bare RuAl(110), surface Ru atom (bonded to 6 Al and 4 Ru, and to Cl of the adsorbate; level with the adsorbate-free surface's top heavy atom) beside intact adsorbed WOCl4, coverage 1.00 per nm²; PBEsol ΔSCF on r2SCAN+rVV10 geometries (remark: its lab check passed, but had no case like this; at best metastable, as a reacted form is lower); XPS chemical shift of Ru 3d5/2 from the substrate component: -0.09 eV